Simulation summary

Formula & System & Method & Vibrational frequency of P in the fixed host (lowest of three modes) [cm⁻¹] & Vibrational frequency of P in the fixed host (middle of three modes) [cm⁻¹] & Vibrational frequency of P in the fixed host (highest of three modes) [cm⁻¹] \\
\hline
interstitially dissolved P in the subsurface region of CoSi$_2$(110) terminated by Co and Si & 1.2 P nm⁻², minimum-energy site for 2.15 Å ≤ depth ≤ 4.3 Å & rev-vdW-DF2 & 297 & 357 & 370 \\